Calculated properties

- decomposition of surface-bound SiIOH to surface-bound OH and SiI on silicon-terminated tetragonal WSi<sub>2</sub>(112): RPBE//rev-vdW-DF2 (remark: not checked against measurements) reaction energy with each species adsorbed separately -0.37 eV
- TiN(100) (clean surface), reaction MoOF4 → MoF4* + O*, 1.16 nm² supercell: RPBE//r2SCAN+rVV10 (remark: not checked against measurements) reaction energy to the adsorbed products, relative to the separated reactants -1.94 eV
- amorphous SiO2 with 4.1 OH per nm², reaction O-[C8H11O2Si]* + Ru(EtCp)2 → O-Ru(EtCp)* + [C8H11O2Si]EtCp (Ru(EtCp)2 = bis(ethylcyclopentadienyl)ruthenium) at a full inhibitor layer of trimethoxy(phenyl)silane (bound by SiPh(OMe)3 + H* → SiC8H11O2* + CH4O; 2.1 per nm²), 1.45 nm² cell: rev-vdW-DF2//r2SCAN+rVV10 (remark: not checked against measurements; one patch of a glass that a learned potential made; the separated products may be too high; the slab has a lower form) ΔE<sub>rxn</sub> (separated reactants → separated products) 3.44 eV
- hydrogenated amorphous silicon nitride (SiN:H) with 20% H (modelled as Si44N62H26), reaction Si-H + H2 → Si-H + H2 of one molecule with one Si-H bond, at one 1.48 Å bond picked for a low transition state, with the attacked Si bonded to 1 H and 3 N, and the leaving H to 1 Si: r2SCAN+rVV10 (remark: this method missed its lab check on reaction energies; the glass is a bond-switching model; an exchange, so it measures only a rearrangement of the glass) E(reacted glass) + E(gas-phase by-product) − E(pristine glass) − E(gas-phase reactant) 0.00 eV
- a-HfO<sub>2</sub> slab with 6.7 surface OH per nm², reaction O-H* + Hf(MeCp)2Me2 → O-Hf(MeCp)Me2* + MeCpH (Hf(MeCp)2Me2 = dimethylbis(methylcyclopentadienyl)hafnium) at a full inhibitor layer of butanethiol (bound by BuSH + OH* → C4H9S* + H2O; 3.3 per nm²), 1.19 nm² supercell: optB88-vdW//r2SCAN+rVV10 (remark: not checked against measurements; a surface atom is drawn up, over an unknown barrier; one patch of a glass that a learned potential made) reaction energy to the adsorbed products, relative to the separated reactants 1.32 eV
- reaction Nb(N(CH3)2)* + H* → Nb* + HN(CH3)2* on Si-terminated NbSi2(10-12): RPBE//rev-vdW-DF2 (remark: this method puts whole depositions too far uphill; the surface itself rearranges) reaction energy with each species adsorbed separately 0.90 eV
- reaction cyclo[C(CH3)CH2CH2CHCH]* → MeCpH* + H* on Rh(111), MeCpH: 1-methylcyclopentadiene: RPBE//rev-vdW-DF2 (remark: not checked against measurements) reaction energy with each species adsorbed separately -0.30 eV
- the reaction CHCCHO* → CHCCH* + O* on Cu(111): r2SCAN+rVV10//rev-vdW-DF2 (remark: not checked against measurements) reaction energy with each species adsorbed separately 0.51 eV
- clean Si(001)-(2×1) with a single substitutional As in the top layer, at the nearest equivalent site not directly bonded to the reaction site, reaction PH3(g) → PH2* + H* (dissociative adsorption) at the two atoms of one dimer (bare Si and bare Si), 2.36 nm² surface cell: r2SCAN+rVV10 (remark: not checked against measurements) reaction energy with the separated reactants as the zero of energy, to the product -2.43 eV
- CHCHC(ads) → CHC(ads) + CH(ads) on PtSi(011) with Si termination, axes b < a < c: optB88-vdW//rev-vdW-DF2 (remark: not checked against measurements; the surface itself rearranges) reaction energy with each species adsorbed separately 0.62 eV
- hydrogen-transfer step CH<sub>3</sub>OH* + Me-amd* → CH<sub>3</sub>O* + HMe-amd* over Ru(10-15), HMe-amd: N,N'-dimethylacetamidine, Me-amd: N,N'-dimethylacetamidinate: rev-vdW-DF2 (remark: not checked against measurements) reaction energy with each species adsorbed separately -0.42 eV
- loss of hydrogen to the surface, cyclo[C(CH<sub>2</sub>CH<sub>3</sub>)CH<sub>2</sub>CH<sub>2</sub>CH<sub>2</sub>CH<sub>2</sub>]* → cyclo[C(CH<sub>2</sub>CH<sub>3</sub>)CH<sub>2</sub>CH<sub>2</sub>CH<sub>2</sub>CH]* + H*, on Ni-terminated δ-Ni<sub>2</sub>Si(100) (axes b < a < c): RPBE//rev-vdW-DF2 (remark: not checked against measurements) reaction energy with each species adsorbed separately -0.41 eV
- a-Al<sub>2</sub>O<sub>3</sub> slab with 7.2 surface OH per nm², reaction O-H* + MoO2Cl2 → O-MoO2Cl* + HCl at a full inhibitor layer of aniline (bound by aniline + OH* → C6H6N* + H2O; 4.5 per nm²), 1.11 nm² supercell: HSE06-D3(BJ)//r2SCAN+rVV10 (remark: not checked against measurements; one patch of a glass that a learned potential made; the slab has a lower form) ΔE<sub>rxn</sub> (separated reactants → separated products) 0.72 eV
- dissociation of SiCl<sub>3</sub>OC(CH<sub>3</sub>)(CHC(CH<sub>3</sub>)(O))* into acac* and SiCl<sub>3</sub>* on Si-terminated IrSi(011) (b < a < c setting), acac: acetylacetonate: optB88-vdW//rev-vdW-DF2 (remark: not checked against measurements; a lower, chelated state may have been missed) reaction energy with each species adsorbed separately -0.48 eV
- elementary step CFCCHC(CF<sub>2</sub>)O* + * → CF<sub>2</sub>CCHCCF* + O* on θ-CuAl<sub>2</sub>(001) with Al termination: r2SCAN+rVV10//rev-vdW-DF2 (remark: not checked against measurements) reaction energy with each species adsorbed separately -1.19 eV
- amorphous Si3N4 with 4.3 NH2 and 4.3 NH per nm², reaction [C5H7O2]* + HfCp(OMe)3 → OMe* + [C5H7O2]Hf(C5H5)(OMe)2 (HfCp(OMe)3 = (cyclopentadienyl)trimethoxohafnium) at a full inhibitor layer of acetylacetone (enol) (bound by Hacac + NH2* → C5H7O2* + NH3; 3.4 per nm²), less one molecule per cell,, 1.16 nm² cell: r2SCAN+rVV10 (remark: not checked against measurements; its edge-sharing tetrahedra may be unusually reactive; one patch of a glass that a learned potential made; the slab has a lower form) reaction energy to the adsorbed products, relative to the separated reactants -1.85 eV, ΔE<sub>rxn</sub> (separated reactants → separated products) -0.60 eV
- F/Ge(100)-(2×1) with F-Ge-Ge-F dimers, etch step (*Ge)GeF3 + HF(g) → *GeH + GeF4(g) (HF breaking the last Ge-Ge back bond; once the site has reacted with 2 F2), 1.28 nm² surface cell: HSE06-D3(BJ)//r2SCAN+rVV10 (remark: not checked against measurements; may include the relief of strain in an etched pit) ΔE (separated reactants → separated products) 0.31 eV
- Si(100)-(2×1), with one Br on each dimer atom, etch step (*Si)SiBr3 + *Si-Br → *Si-*Si + SiBr4(g), where the two that stay were already bonded before the step (SiBr4 leaving, with a neighbour's Br; once the site has reacted with 2 HBr), 1.18 nm² cell: r2SCAN+rVV10 (remark: not checked against measurements; includes the strain of a crowded layer) reaction energy to the separated products, at the best site found 0.42 eV, surface reaction energy before product desorption -0.02 eV
- the reaction IrO(cod)* → Ir(cod)* + O* on Ir(211), cod: 1,5-cyclooctadiene: rev-vdW-DF2 (remark: this method puts whole depositions too far uphill) reaction energy with each species adsorbed separately -0.70 eV
- otherwise clean Si(001)-2×1 in which one C atom sits in the nearest like top site that has no bond to the site, reaction SiH2Cl* → SiH2* + Cl* (decomposition of an adsorbed fragment; the group's Cl moves to a surface Si atom that is three or more bonds from its site, and its Si atom bonds to a surface Si atom that is two bonds from its site) at the two atoms of one dimer (Si-SiH2Cl and Si-Cl), 2.36 nm² surface cell: RPBE//r2SCAN+rVV10 (remark: not checked against measurements) ΔE to the best-site product found -0.57 eV
- reaction Ru(Me-amd)2* + H* → Ru(Me-amd)* + HMe-amd* on Ru/Si-terminated CsCl-type RuSi(110), HMe-amd: N,N'-dimethylacetamidine, Me-amd: N,N'-dimethylacetamidinate: optB88-vdW//rev-vdW-DF2 (remark: this method puts whole depositions too far uphill) reaction energy with each species adsorbed separately 0.99 eV
- the reaction Al(CH3)* → Al* + CH3* on Al/Co-terminated CoAl(110): r2SCAN+rVV10//rev-vdW-DF2 (remark: this method puts whole depositions too far uphill; the slab's lower magnetic state isn't used) reaction energy with each species adsorbed separately 0.50 eV
- the reaction NH3* + Br* → NH2* + HBr* on Si-terminated tetragonal MoSi2(112): RPBE//rev-vdW-DF2 (remark: not checked against measurements) reaction energy with each species adsorbed separately 1.22 eV
- clean TiSi<sub>2</sub>(001) with the C54 structure, reaction RuCpEt(CO)2 → Ru(C5H5)Et(CO)* + CO* (RuCpEt(CO)2 = dicarbonyl(cyclopentadienyl)(ethyl)ruthenium), 1.57 nm² supercell: optB88-vdW//r2SCAN+rVV10 (remark: not checked against measurements; other bonds change too; the slab has a lower form) reaction energy to the adsorbed products, relative to the separated reactants -2.47 eV